With r2SCAN meta-GGA, we obtain for Ni2Co3O8 (C2/m) a maximum local moment m$_{max}$ of 1.41 μ_B, a magnetisation μ$_{0M}$ of 0.00 T, an absolute DOS spin polarization at E$_{F}$ of 0.00 % and an energy of the lowest non-ferromagnetic order relative to the ferromagnetic state of -10 meV per magnetic atom.
With r2SCAN+rVV10, we obtain for vanadium arsenide (F$\bar{4}$3m, #216) a maximum local moment m$_{max}$ of 1.90 μ_B, a magnetisation μ$_{0M}$ of 0.51 T, an absolute DOS spin polarization at E$_{F}$ of 100 % and an energy of the lowest non-ferromagnetic order relative to the ferromagnetic state of 150.9 meV per magnetic atom.
Calculations on Cs$_{3}$Cu$_{4}$Hg(SO$_{4}$)$_{8}$ (P1, #1) with r2SCAN+U (remark: the magnetic order is undecided) yield a maximum local moment m$_{max}$ of 0.99 μ_B and an energy of the lowest non-ferromagnetic order relative to the ferromagnetic state of 0.0 meV per magnetic atom.
Calculations on Hg$_{3}$Cd$_{8}$OsTe$_{12}$ (P1, #1) with r2SCAN+rVV10 yield a maximum local moment m$_{max}$ of 0.98 μ_B, a magnetisation μ$_{0M}$ of 0.00 T and an energy of the lowest non-ferromagnetic order relative to the ferromagnetic state of -12 meV per magnetic atom.
With r2SCAN meta-GGA, we obtain for Mg$_{8}$FeIr$_{7}$F$_{48}$ (R$\bar{3}$, #148) (remark: the magnetic order is undecided) a maximum local moment m$_{max}$ of 4.06 μ_B, a magnetisation μ$_{0M}$ of 0.04 T, an absolute DOS spin polarization at E$_{F}$ of 100 % and an energy of the lowest non-ferromagnetic order relative to the ferromagnetic state of -1 meV per magnetic atom.
Calculations on Ca$_{4}$CoO$_{6}$ (R$\bar{3}$c, #167) with r2SCAN+rVV10 (remark: the magnetic order is undecided) yield a maximum local moment m$_{max}$ of 0.86 μ_B, a magnetisation μ$_{0M}$ of 0.00 T and an energy of the lowest non-ferromagnetic order relative to the ferromagnetic state of -1 meV per magnetic atom.
With r2SCAN meta-GGA, we obtain for GdHg$_{2}$Sn (Fm$\bar{3}$m, #225) a maximum local moment m$_{max}$ of 7.10 μ_B, a magnetisation μ$_{0M}$ of 0.00 T, an absolute DOS spin polarization at E$_{F}$ of 0.00 % and an energy of the lowest non-ferromagnetic order relative to the ferromagnetic state of -8 meV per magnetic atom.
Calculations on MnCoCuGe2 (Pmma) with r2SCAN meta-GGA yield a maximum local moment m$_{max}$ of 3.23 μ_B, a magnetisation μ$_{0M}$ of 0.00 T, an absolute DOS spin polarization at E$_{F}$ of 0.00 % and an energy of the lowest non-ferromagnetic order relative to the ferromagnetic state of -53 meV per magnetic atom.
Calculations on Ti3O(PO4)3 (P21/m) with r2SCAN meta-GGA yield a maximum local moment m$_{max}$ of 0.63 μ_B, a magnetisation μ$_{0M}$ of 0.00 T and an energy of the lowest non-ferromagnetic order relative to the ferromagnetic state of -35 meV per magnetic atom.
Calculations on Ca8Mo15O29(TeO3) (P1) with r2SCAN+U yield a maximum local moment m$_{max}$ of 1.76 μ_B, a magnetisation μ$_{0M}$ of 0.00 T and an energy of the lowest non-ferromagnetic order relative to the ferromagnetic state of -87 meV per magnetic atom.
Calculations on Ho$_{3}$CoSi$_{2}$ (Pnma, #62) with r2SCAN meta-GGA (remark: 4f moments left out) yield a maximum local moment m$_{max}$ of 0.88 μ_B, a magnetisation μ$_{0M}$ of 0.01 T, an absolute DOS spin polarization at E$_{F}$ of 55 % and an energy of the lowest non-ferromagnetic order relative to the ferromagnetic state of 12 meV per magnetic atom.
Calculations on Pr$_{9}$In$_{3}$N$_{2}$ (P$\bar{3}$m1, #164) with r2SCAN meta-GGA (remark: 4f moments left out) yield a maximum local moment m$_{max}$ of 0.09 μ_B, a magnetisation μ$_{0M}$ of 0.00 T, an absolute DOS spin polarization at E$_{F}$ of 0.00 % and an energy of the lowest non-ferromagnetic order relative to the ferromagnetic state of -24 meV per magnetic atom.
Calculations on ZnMnSnO$_{4}$ (P4$_{1}$22, #91) with r2SCAN+U yield a maximum local moment m$_{max}$ of 4.18 μ_B, a magnetisation μ$_{0M}$ of 0.00 T and an energy of the lowest non-ferromagnetic order relative to the ferromagnetic state of -34 meV per magnetic atom.
Calculations on Co2Te3O8 (C2/c) with r2SCAN meta-GGA yield a maximum local moment m$_{max}$ of 2.52 μ_B, a magnetisation μ$_{0M}$ of 0.00 T and an energy of the lowest non-ferromagnetic order relative to the ferromagnetic state of -27 meV per magnetic atom.
With r2SCAN meta-GGA, we obtain for FeCoGe4 (iron cobalt germanide) (I422, #97) a maximum local moment m$_{max}$ of 2.04 μ_B, a magnetisation μ$_{0M}$ of 0.35 T and an absolute DOS spin polarization at E$_{F}$ of 17 %.
Calculations on PtGa$_{15}$Se$_{40}$ (P1, #1) with r2SCAN+rVV10 (remark: the magnetic order is undecided) yield a maximum local moment m$_{max}$ of 0.34 μ_B, a magnetisation μ$_{0M}$ of 0.01 T and an energy of the lowest non-ferromagnetic order relative to the ferromagnetic state of 0.0 meV per magnetic atom.